| compound | symmetry | theory | remark | enthalpy of formation [eV/atom] |
|---|---|---|---|---|
| AgCuO4 | Amm2, #38 | LDA | doubtful: it includes the strain energy of another functional's geometry | -0.09 |
| SnSi4Ge5 | Imm2 | r2SCAN | - | 0.04 |